Calculated properties

amorphous gallium zinc oxide (Ga:Zn = 1:5 in atomic ratio) with interstitial oxygen, site where the 0 charge state forms a peroxide anion, each O coordinated to two Zn, at 1.99 and 2.02 Å for one O and 2.05 and 2.12 Å for the other | r²SCAN (remark: a learned potential made the glass; not checked against measurements, and a related check on crystals missed; a single hole may be bound too weakly; one site in one model) | effective correlation energy U 0.45 eV
one N atom replacing one O atom in amorphous In-Ga-Zn oxide (In:Ga:Zn atomic ratio 3:1:2), on a threefold-coordinated O site with In neighbors at 2.07, 2.13 and 2.15 Å in the pristine host | HSE06 (remark: a learned potential made the glass; not checked against measurements, and a related check on crystals missed; a single hole may be bound too weakly; one site in one model; includes a lasting rearrangement of the glass) | effective correlation energy U 0.94 eV
N_O in a-InGaZnO4 (cooling rate 3 K/ps), fourfold O site in the pristine host, with Zn at 1.98 Å and In at 2.15, 2.17 and 2.19 Å | DD-PBE0 (remark: a learned potential made the glass; not checked against measurements, and a related check on crystals missed; a single hole may be bound too weakly; one site in one model) | effective correlation energy U 0.02 eV
O_i defect in amorphous In-Ga-Zn oxide, cation ratio In:Ga:Zn = 10:1:1, site where the 0 charge state forms a peroxide anion, each O coordinated to two In, at 2.18 and 2.26 Å for one O and 2.16 and 2.22 Å for the other | DD-PBE0 (remark: a learned potential made the glass; not checked against measurements, and a related check on crystals missed; a single hole may be bound too weakly; one site in one model) | effective correlation energy U -0.64 eV
an interstitial O2 molecule in amorphous In-Ga-Zn oxide (In:Ga:Zn = 2:1:3), at a site beside a void where it rests at charge 0 as a triplet O2 molecule, with O bonded to no metal, and O bonded to Zn at 2.19 Å | HSE06 (relaxed in HSE06) (remark: a learned potential made the glass; not checked against measurements, and a related check on crystals missed; one site in one model) | effective correlation energy U 0.39 eV
O interstitial near the amorphous SiO2/amorphous InGaZnO4 interface, 0.4 Å into the amorphous InGaZnO4 from interface 2, bonded to 1 O + 1 Si at charge +1, bonded to 1 Si + 1 Zn at charge -2 | TASK (remark: one site in one model; the defect moves or rebonds away from this site; not converged with the cell's size; the same calculation in HSE06 missed its lab check) | U_eff (q = -1) -0.16 eV
substitutional nitrogen impurity (N_O) in an amorphous oxide of In and Zn in the atomic ratio 1:5, O site originally coordinated by two Zn at 1.98 and 2.01 Å and two In at 2.16 and 2.23 Å | HSE06 (relaxed in HSE06) (remark: a learned potential made the glass; not checked against measurements, and a related check on crystals missed; one site in one model) | effective correlation energy U -0.08 eV
N vacancy near the interface of Si3N4 on polar GaN surfaces, 3.9 Å inside GaN from its Ga-polar (0001) interface with Si3N4 (interface 1), bonded to 4 Ga | HISS (remark: one site in one model; the same calculation in HSE06 missed its lab check) | U_eff (q = +2) -0.08 eV | U_eff (q = +1) 2.50 eV | U_eff (q = 0) 0.30 eV
(O2)_i in amorphous In–Ga–Zn–O (In:Ga:Zn = 1:3:2), site next to a void, relaxing at q = 0 to triplet O2 with no O–metal bonds | DD-PBE0 (remark: a learned potential made the glass; not checked against measurements, and a related check on crystals missed; one site in one model) | effective correlation energy U 0.18 eV
O vacancy near the interface of monoclinic HfO2(001) on amorphous SiO2, depth 2.6 Å into m-HfO2 measured from interface 2, 4 Hf neighbours | HSE06 (remark: one site in one model; this method missed its lab check) | U_eff (q = +1) 0.19 eV
self-trapped holes (a peroxide at charge +2) in amorphous In-Ga oxide (In:Ga = 2:1), on atoms within a few Å of an O site at the top of the valence band, originally bonded to In at 2.06 Å, In at 2.10 Å, In at 2.28 Å | HSE06 (relaxed in HSE06) (remark: a learned potential made the glass; not checked against measurements, and a related check on crystals missed; one site in one model) | effective correlation energy U -0.47 eV
V_O defect in the vicinity of the polar-face 4H-SiC/nitrided SiO2 interface, interface 1: nitrided SiO2/4H-SiC(0001), Si face, depth into amorphous SiO2: 3.9 Å, site coordination: 2 Si | HISS (remark: one site in one model; not converged with the cell's size; the same calculation in HSE06 missed its lab check) | U_eff (q = +1) -0.90 eV